Within LAK on r2SCAN geometries, an O atom (bonded to 1 In and 2 Ga; 3.77 Å from the defect) at interstitial H (charge -1; as a hydroxyl; nearest metals Ga at 2.3 Å, Ga at 2.4 Å, In at 2.5 Å, Ga at 2.6 Å and In at 2.9 Å) in amorphous In-Ga-Zn-O (In:Ga:Zn = 1:2:1) (remark: such values missed their lab check; a learned potential made the glass; metals trap two of the electrons, and in HSE06 such forms are almost never as stable as charge +1; includes a lasting rearrangement of the glass) is found to have a ¹⁷O quadrupolar coupling constant C_Q of 4.79 MHz.

Within PBEsol on r2SCAN geometries, one impact of a neutral 25 eV He atom on clean (100)-oriented tungsten surface (incident along the normal, on a line that passes 0.55 Å from W at the top and 1.49 Å from W 1.5 Å below the top, slab at 0 K, at the moment of the greatest force on the projectile) (remark: not checked against measurements; one trajectory, not a mean) is found to have a potential energy relative to the slab at rest and the projectile at infinity of 18.07 eV.

Within PBE0-D3(BJ)/SMD//B3LYP-D4, the aqueous cleavage of the Si-N bond of Si(NH2)3-NH2 (a cluster model of silicon nitride) by H3PO4 with H3O⁺ (3 further explicit waters, etchant at 1 mol/L, its parts already together, an alternative to the lowest path found, associative path) (remark: this method missed its lab check; ωB97M-V's Si-N barriers are far below those from measured etch rates) is found to have a ΔG‡ at 25 °C (maximum rise in G from the reactants or any prior minimum) of 70.9 kJ mol⁻¹.

The etch step (*O)3SiF + HF(g) → (*O)2SiF2 + *OH (HF breaking the Si-O back bond) on hydroxylated α-quartz SiO$_2$(10$\bar{1}$0) with 7.6 vicinal silanols nm⁻² (1.31 nm² cell) was studied in HSE06-D3(BJ)//r2SCAN+rVV10 with a ωB97M-V cluster correction (remark: not checked against measurements), where its reactant adsorption energy (negative if bound) equals -0.66 eV and its ΔE$_{rxn}$ from isolated reactants to product equals -0.33 eV.

the polar Pca2₁ phase of HfO$_2$ with 6.25 cat.% Tm and compensating vacancies on 1.56% of O sites (stress-free, one quasi-random Hf30Tm2O63 cell, uniform polarization reversal with oxygen crossing the cation planes, through Pbcm) was studied in DFT (PBEsol) (remark: not checked against measurements), where its switching barrier E$_b$ equals 166.6 meV per formula unit, its relative energy of the reversed state (initial state = 0, dopants not redistributed) equals 2.6 meV per formula unit and its P$_{sp}$ (half the switching charge along c) equals 67.0 μC/cm2.

Within r2SCAN meta-GGA, an In atom (bonded to 6 O at 2.09 to 2.40 Å) (the higher in coupling of 2 such) in amorphous In-Ga-Zn-O (In:Ga:Zn = 10:1:1) (defect-free, quenched sample 6) (remark: such values missed their lab check, which had only other elements; a learned potential made the glass) is found to have a quadrupole coupling constant C_Q of ¹¹⁵In of 262 MHz and an EFG tensor asymmetry of 0.29.

H$_2$O$_2$ oxidation of the Si-Si bond in Si(OH)$_3$-Si(OH)$_3$, a cluster model of silicon, in water (3 further explicit waters, etchant at 1 mol/L, multistep oxidation) was studied in ωB97M-V/SMD//B3LYP-D4 (remark: this method missed its lab check; the change with temperature is unreliable), where its ΔG‡ at 80 °C (maximum rise in G from the reactants or any prior minimum) equals 100.4 kJ mol⁻¹ and its log10 of the reaction rate per bond in 1/s from the Eyring equation at 80 °C with 1 M etchant equals -2.0.

Within r2SCAN meta-GGA, a Ge–In defect pair (Ge$_{Ga}$–In$_{Ga}$) in GaN (charge +1, atom: In with 4 N at 2.09 to 2.14 Å, part of the defect) is found to have a ground-state partial charge on indium from Bader analysis of 1.55 e.

Within HSE06 hybrid DFT, a Ca–Hf defect pair (Ca$_{Ga}$–Hf$_{Ga}$) in beta-Ga$_2$O$_3$ (C2/m) (charge +1, spin 1/2, on the Ga site with 6 O at a mean 2.00 Å and the Ga site with 6 O at a mean 2.00 Å, about C1 symmetry, nucleus: O with 3 Ga at 1.86 to 1.95 Å, 2.75 Å from the atom with the most spin) is found to have a ¹⁷O A$_{iso}$ of -8.83 MHz, a ¹⁷O dipolar hyperfine coupling T (A∥ = a$_{iso}$ + 2T) of -7.89 MHz, a ¹⁷O quadrupole coupling constant of 6.72 MHz, an asymmetry parameter of the electric-field-gradient (EFG) tensor of 0.14, a ∫(ρ↑ − ρ↓) dV over the atom's Voronoi cell of 0.042 electrons and a s-orbital spin population in the atom's PAW sphere of 0.001 electrons.

An O atom (neighbours In at 2.01 Å (which has 6 O), In at 2.12 Å (6 O), In at 2.16 Å (5 O); 2.68 Å from the defect) at interstitial H (charge -1; as H on metal; nearest metals In at 1.8 Å, Zn at 1.9 Å, In at 2.8 Å, Zn at 2.9 Å and In at 2.9 Å) in amorphous In-Zn oxide (In:Zn = 5:1) was studied in LAK on r2SCAN geometries (remark: such values missed their lab check; a learned potential made the glass; usually not the lowest form at this charge), where its ¹⁷O quadrupolar coupling constant C_Q equals 2.84 MHz and its EFG tensor asymmetry equals 0.57.

Within rev-vdW-DF2//r2SCAN+rVV10, the reaction O-InMe2* + H2O2 → O-InMe(OMe)* + H2O (oxidant's insertion; following O-H* + InMe3 → O-InMe2* + CH4; the grafted In is bonded to one O and one OH of the surface) on hydroxylated bixbyite In2O3(111), with 3.4 bridging OH per nm² (1.78 nm² cell) (remark: not checked against measurements; a higher saddle may lie on the way; a lower path may exist; other bonds change too; the barrier may be largely the molecule's release from another site) is found to have a barrier height referenced to the adsorbed state of 1.18 eV, an E$_{TS}$ relative to separated reactants of -0.12 eV and a reverse activation barrier, largest minimum-to-saddle rise of 3.40 eV.

Sb substituting for In (Sb$_{In}$) in InP (in its lowest form at each charge) was studied in HSE06 hybrid DFT, where its (+2/+1) charge transition level above the VBM at -1.5% hydrostatic volume change equals 0.873 eV, its (+2/+1) charge transition level above the VBM at +1.5% hydrostatic volume change equals 0.840 eV, its (+2/+1) charge transition level above the VBM at -2% biaxial strain in the (001) plane equals 0.796 eV, its (+2/+1) charge transition level above the VBM at +2% biaxial strain in the (001) plane equals 0.705 eV, its Fermi level above E$_V$ at which the stable charge state changes between +2 and +1, at -1% strain under uniaxial stress along [110] equals 0.805 eV and its Fermi level above E$_V$ at which the stable charge state changes between +2 and +1, at +1% strain under uniaxial stress along [110] equals 0.812 eV.

Within HSE06 on r2SCAN geometries, an O atom (bonded to 2 In and 2 Ga; 3.74 Å from the defect) at an O vacancy with one H 2.4 Å away (charge -1; as H on metal; the missing O was bonded to 1 Ga and 2 Zn; the metals nearest to the vacant site are Zn at 1.5 Å, Ga at 1.6 Å, Zn at 1.6 Å, Zn at 3.5 Å and Ga at 3.6 Å) in low-density a-InGaZnO$_4$ model with ρ = 5.24 g·cm⁻³ (remark: such values missed their lab check; a learned potential made the glass; metals trap two of the electrons, and in HSE06 such forms are almost never as stable as charge +1) is found to have a ¹⁷O quadrupolar coupling constant C_Q of -2.38 MHz.

Au substituting for Mg (Au$_{Mg}$) in ordered Mg$_{0.25}$Zn$_{0.75}$Se (P$\bar{4}$3m) (an ordered alloy) was studied in r2SCAN meta-GGA, where its QTAIM charge of the Au atom with the defect in the -1 charge state equals -0.01 e.

V_O–Se complex near the a-Al$_2$O$_3$/a-InGaZnO$_4$ interface (0.2 Å into the amorphous InGaZnO4 from interface 1) was studied in HISS (remark: one site in one model; includes a wider rearrangement of the stack; not checked against measurements), where its selenium binding energy (positive when bound, relative to the free atom) for a charge-conserving reaction at q = +1 equals 1.85 eV.

sphalerite-type ZnO with Li and In occupying 25% and 25% of the cation sublattice, respectively (stress-free, one quasi-random Zn24Li12In12O48 cell) was studied in r2SCAN+rVV10, where its cell volume normalized per cation site equals 24.40 Å^3.